Calculated properties

Formula; Symmetry; System; Theory; Remark; Result
InY4Se3; #139; P(Se) defect (site 2 of 2), 1 out of 15; r2SCAN; -; DOS within ~0.4 eV of E_F 0.281 states/eV per atom
InPd3; #59; -; r2SCAN+rVV10; -; DOS within ~0.4 eV of E_F 0.442 states/eV per atom
W4NbTa3; #47; Sc(Nb) defect, 1 out of 4; vdW-DF-cx; -; DOS within ~0.4 eV of E_F 0.815 states/eV per atom
NbIr3Si2; P4/mmm; -; PBEsol; -; DOS within ~0.4 eV of E_F 0.533 states/eV per atom
Mo3B2; #127; Ga(Mo) defect (6-fold site), 1 out of 18; HSE06; -; DOS within ~0.4 eV of E_F 0.372 states/eV per atom
theta-MnN; -; Cr(Mn) defect, 1 out of 16; HSE06; -; "DOS within ~0.4 eV of E_F 0.192 states/eV per atom; DOS spin polarization near E_F 7.66 %; net spin magnetic moment per cell 0.992 μ_B; max. atomic spin moment m_s 3.866 μ_B"
Ru2ScP2; #139; V(Sc)^0 defect, cell size N_atoms = 25; OFR2; -; DOS within ~0.4 eV of E_F 0.399 states/eV per atom
Al5Ni2Nb; #12; -; BEEF-vdW; -; DOS within ~0.4 eV of E_F 0.337 states/eV per atom
W7Nb; #166; V(Nb)^0 defect, cell size N_atoms = 32; SG4; -; DOS within ~0.4 eV of E_F 0.491 states/eV per atom
GaZn2Ag9; #123; -; r2SCAN; -; DOS within ~0.4 eV of E_F 0.290 states/eV per atom
Nb8N; #136; W(Nb) defect (14-fold site), 1 out of 32; r2SCAN; -; DOS within ~0.4 eV of E_F 0.813 states/eV per atom
Ru12Nb3Ta; #229; -; GAM; -; "DOS within ~0.4 eV of E_F 1.197 states/eV per atom; ΔE_mix vs. Pm-3m NbRu3 and Pm-3m TaRu3 -0.094 meV per atom"
In4Se3S2; #12; Ge(In) defect (next to 3 S and 3 Se), 1 out of 12; r2SCAN; -; DOS within ~0.4 eV of E_F 0.216 states/eV per atom
Ba2ScSnO6; P4/mmm; -; HISS; -; DOS within ~0.4 eV of E_F 0.569 states/eV per atom
Ge5Si2C; #6; -; BEEF-vdW; -; DOS within ~0.4 eV of E_F 0.106 states/eV per atom
AlAu14Mg; #123; Cu(Au) defect (site 4 of 5), 1 out of 28; r2SCAN; -; DOS within ~0.4 eV of E_F 0.303 states/eV per atom
Sn3Ge5; Fmm2; Sb substituting for Ge (site 2 of 3), 1 in 20; HSE06; -; DOS within ~0.4 eV of E_F 0.128 states/eV per atom
HgLiKF6; #149; He(i)^0 defect, cell size N_atoms = 27; r2SCAN; doubtful: the average over energy may be far from the value at the Fermi level itself, and can even change the other way; DOS within ~0.4 eV of E_F 0.589 states/eV per atom
YNi2GeP; I4mm; neutral P interstitial, 25-atom cell; v2-sregTM; -; DOS within ~0.4 eV of E_F 0.421 states/eV per atom
MoW7; #166; Mo(W)^0 defect (site 1 of 3), cell size N_atoms = 32; r2SCAN+SOC; -; DOS within ~0.4 eV of E_F 0.425 states/eV per atom
Cu2TiZrSi4; #99; -; vdW-DF3-opt2; -; DOS within ~0.4 eV of E_F 0.418 states/eV per atom
Sr3Fe2CoO9; P-3m1; K substituting for Sr (site 2 of 2), 1 in 9; HSE06; doubtful: the cells may be in different spin or electronic states, so their differences needn't come from the stated change; "DOS within ~0.4 eV of E_F 0.079 states/eV per atom; DOS spin polarization near E_F 87.91 %; net spin magnetic moment per cell 32 μ_B; max. atomic spin moment m_s 3.700 μ_B"
Ni4MnY2P3; #115; -; HSE12s; -; "DOS within ~0.4 eV of E_F 0.349 states/eV per atom; DOS spin polarization near E_F 2.47 %; max. atomic spin moment m_s 4.305 μ_B"
HfIn2; P4/mmm; Hg substituting for In, 1 in 16; r2SCAN; -; DOS within ~0.4 eV of E_F 0.657 states/eV per atom
Al6Co5Pt; #65; -; PBEsol; -; "DOS within ~0.4 eV of E_F 0.501 states/eV per atom; DOS spin polarization near E_F 21.81 %; max. atomic spin moment m_s 0.339 μ_B"
TaRhCu4; F-43m; Ir substituting for Rh, 1 in 4; r2SCAN+rVV10; -; DOS within ~0.4 eV of E_F 0.367 states/eV per atom
Ga2AlLa3Ca6N3; #12; -; r2SCAN; -; "DOS within ~0.4 eV of E_F 0.757 states/eV per atom; Voigt–Reuss–Hill shear modulus 36.70 GPa; polycrystalline Young's modulus (Hill) 90.92 GPa; highest zone-center phonon frequency of the computed cell 371.1 1/cm; ΔE_mix vs. P4/mmm Ca2LaAlN and P4/mmm Ca2LaGaN 0.595 meV per atom; polycrystalline Poisson's ratio ν (Hill average) 0.239"
In2PdHf6; #189; Cd(In) defect, 1 out of 6; HSE06; -; DOS within ~0.4 eV of E_F 0.687 states/eV per atom
IrAlO4; P21/c; -; LDA; -; DOS within ~0.4 eV of E_F 0.365 states/eV per atom
GaRh2CaSi; #107; Zn(Si) defect, 1 out of 5; PBEsol; -; DOS within ~0.4 eV of E_F 0.408 states/eV per atom
Cr7Se8; #12; V(Se)^0 defect (site 2 of 3), cell size N_atoms = 30; mBEEF; -; "DOS within ~0.4 eV of E_F 0.440 states/eV per atom; DOS spin polarization near E_F 6.81 %; net spin magnetic moment per cell 8.401 μ_B; max. atomic spin moment m_s 3.949 μ_B"
A15 Mo3Si; Pm-3n; In substituting for Mo, 1 in 24; HSE06; -; DOS within ~0.4 eV of E_F 0.404 states/eV per atom